Simulation summary

Ta2CoCuSn2 (space group P3m1) was studied in PET-OMat-S (machine-learned potential), where its VRH shear modulus G equals 51.10 GPa, its aggregate Young's modulus Y (VRH) equals 135.7 GPa, its c11 equals 220.2 GPa, its c12 equals 126.9 GPa, its c13 equals 98.31 GPa and its c33 equals 140.8 GPa.
ScCuFe2S4 (space group P4/mmm) was studied in DFT (PBE), where its formation energy per atom equals -0.45 eV per atom.
Within DFT (PBE), TaHf2CN2 (space group Pm, no. 6) is found to have an electronic density of states near the Fermi level (within about 0.4 eV) of 0.278 states/eV per atom.
Ba2ScTaO6 (space group P4/mmm) (-3.6% biaxial strain in the (001) plane) was studied in DFT (PBE), where its perpendicular strain ε_⊥ along the (001) normal equals 2.621 %.
Within optB88-vdW, ZrWS3Se (space group P3m1, no. 156) (+2.4% biaxial strain in the (0001) plane) (remark: doubtful) is found to have an electronic density of states near the Fermi level (within about 0.2 eV) of 0.223 states/eV per atom.
Within DFT (PBEsol), Ni3Al4 (space group C2/m) is found to have an a of 11.29 angstrom, a lattice constant b of 3.842 angstrom, a c of 4.751 angstrom, a theoretical density of 4.803 g cm⁻³, a mean nearest-neighbour distance of 2.392 angstrom and a conventional unit-cell parameter β of 107.7 deg.
GeCSi10 (space group Cm, no. 8) (+3.38% shear strain between [010] and [001]) was studied in DFT (r2SCAN), where its energy difference ΔE with respect to the unstrained lattice equals 3.805 meV atom⁻¹ and its shear component of the stress tensor equals 1.939 GPa.
Within DFT (PBE), 27R-SiC (space group R3m) (+1.5% uniaxial strain along [1-100], other dimensions held) is found to have a mean nearest-neighbour distance of 1.902 angstrom, a shortest bond length from C to its first coordination sphere of 1.902 angstrom and a first-shell C bond distance (max.) of 1.914 angstrom.